Simulation summary

| compound | symmetry | method | remark | result |
|---|---|---|---|---|
| tetragonal H2 Pd1 Rb2 | #139 | r2SCAN | - | shear modulus (VRH average) 8.31 GPa; E_VRH 21.40 GPa; elastic stiffness coefficient c11 30.42 GPa; elastic stiffness coefficient c12 13.79 GPa; elastic stiffness coefficient c13 6.82 GPa; elastic stiffness coefficient c33 34.90 GPa |
| InGa3Al2Te6 | Cm | SevenNet-l3i5+D3(BJ) (machine-learned potential) | - | shear modulus (VRH average) 11.97 GPa; E_VRH 30.93 GPa; highest Γ-point phonon frequency of the simulation cell 363.8 cm^-1; enthalpy of mixing ΔH_mix from the C2/m end members Ga2AlTe3 and In2AlTe3 -3.292 meV atom⁻¹; isotropic Poisson ratio (VRH) 0.293 |
| Ca2ZrPbO6 | R3 | PBEsol | - | shear modulus (VRH average) 61.75 GPa; E_VRH 160.9 GPa; elastic stiffness coefficient c11 243.7 GPa; elastic stiffness coefficient c12 117.4 GPa; elastic stiffness coefficient c13 89.50 GPa; elastic stiffness coefficient c33 173.3 GPa |
| orthorhombic Al1 Ga1 Mg1 O4 | #74 | SG4 | - | shear modulus (VRH average) 87.74 GPa; E_VRH 227.1 GPa; enthalpy of mixing ΔH_mix from the Fd-3m end members MgAl2O4 and MgGa2O4 7.209 meV atom⁻¹; isotropic Poisson ratio (VRH) 0.294; v_L (polycrystal) 8.265 km/s; transverse elastic wave velocity in the polycrystal 4.461 km/s |
| LiAgSb2O4 | Pm | SOGGA | - | shear modulus (VRH average) 15.55 GPa; E_VRH 40.93 GPa; highest Γ-point phonon frequency of the simulation cell 645.9 cm^-1; isotropic Poisson ratio (VRH) 0.316; v_L (polycrystal) 3.125 km/s; transverse elastic wave velocity in the polycrystal 1.620 km/s |
| orthorhombic B1 Cu2 Se3 | #36 | PET-OMAD-S (machine-learned potential) | - | shear modulus (VRH average) 24.32 GPa; E_VRH 66.66 GPa; isotropic Poisson ratio (VRH) 0.370; v_L (polycrystal) 4.474 km/s; transverse elastic wave velocity in the polycrystal 2.030 km/s; Debye temperature from elastic wave velocities 262.1 K |
| Ca4Bi2AsPO12 | Cm | r2SCAN | - | shear modulus (VRH average) 32.94 GPa; E_VRH 85.72 GPa; enthalpy of mixing ΔH_mix from the Cmc21 end members Ca2BiAsO6 and Ca2BiPO6 1.100 meV atom⁻¹; isotropic Poisson ratio (VRH) 0.301; v_L (polycrystal) 4.800 km/s; transverse elastic wave velocity in the polycrystal 2.561 km/s |
| cubic Cl6 Cs2 Fe1 Li1 | #225 | PBEsol | not the ground state | shear modulus (VRH average) 13.53 GPa; E_VRH 34.42 GPa; elastic stiffness coefficient c11 37.34 GPa; elastic stiffness coefficient c12 18.99 GPa; elastic stiffness coefficient c44 17.56 GPa; highest spin moment of any atom 3.892 μB |
| monoclinic Ag1 Ba1 La1 S3 | #11 | MACE-MPA-0 (machine-learned potential) | - | shear modulus (VRH average) 27.38 GPa; E_VRH 70.28 GPa; isotropic Poisson ratio (VRH) 0.284; v_L (polycrystal) 4.194 km/s; transverse elastic wave velocity in the polycrystal 2.305 km/s; Debye temperature from elastic wave velocities 258.9 K |
| orthorhombic Al5 N2 P1 Sb2 | #44 | SevenNet-l3i5 (machine-learned potential) | - | shear modulus (VRH average) 18.96 GPa; E_VRH 51.43 GPa; highest Γ-point phonon frequency of the simulation cell 528.7 cm^-1; isotropic Poisson ratio (VRH) 0.356; v_L (polycrystal) 4.507 km/s; transverse elastic wave velocity in the polycrystal 2.130 km/s |
| orthorhombic Ge1 Hf1 Pd1 | #62 | PBEsol | - | shear modulus (VRH average) 85.16 GPa; E_VRH 219.4 GPa; highest Γ-point phonon frequency of the simulation cell 250.9 cm^-1; isotropic Poisson ratio (VRH) 0.288; v_L (polycrystal) 4.877 km/s; transverse elastic wave velocity in the polycrystal 2.660 km/s |
| orthorhombic Co1 Ge1 Ti1 | #62 | PET-OMat-S (machine-learned potential) | - | shear modulus (VRH average) 73.28 GPa; E_VRH 190.0 GPa; isotropic Poisson ratio (VRH) 0.296; v_L (polycrystal) 5.950 km/s; transverse elastic wave velocity in the polycrystal 3.200 km/s; Debye temperature from elastic wave velocities 442.6 K |